First-principles data

formula, symmetry, functional, result
BiTa(P2O7)2, P21/c, r2SCAN, average net Bader charge per Bi atom 2.27 e; average net Bader charge per Ta atom 3.19 e; average net Bader charge per P atom 3.92 e; average net Bader charge per O atom -1.51 e
Ca2FeNi3As4, P-4m2, r2SCAN, average net Bader charge per Ca atom 1.41 e; average net Bader charge per Fe atom 0.48 e; average net Bader charge per Ni atom -0.16 e; average net Bader charge per As atom -0.71 e
Fr3ZnBr5, I4/mcm, r2SCAN+rVV10, average net Bader charge per Fr atom 0.85 e; average net Bader charge per Zn atom 1.01 e; average net Bader charge per Br atom -0.71 e
Y5Tl4In, P4/mmm, r2SCAN, average net Bader charge per Y atom 1.46 e; average net Bader charge per Tl atom -1.46 e; average net Bader charge per In atom -1.43 e
Na6PdCl8, Fm-3m, r2SCAN, average net Bader charge per Na atom 0.88 e; average net Bader charge per Pd atom 0.87 e; average net Bader charge per Cl atom -0.77 e
Sc3BiSb2, Immm, r2SCAN+rVV10, average net Bader charge per Sc atom 1.57 e; average net Bader charge per Bi atom -1.49 e; average net Bader charge per Sb atom -1.61 e
Zr2In5, P4/mbm, r2SCAN, average net Bader charge per Zr atom 1.04 e; average net Bader charge per In atom -0.42 e
Hf6Sn2As, P-62m, r2SCAN, average net Bader charge per Hf atom 0.93 e; average net Bader charge per Sn atom -1.75 e; average net Bader charge per As atom -2.05 e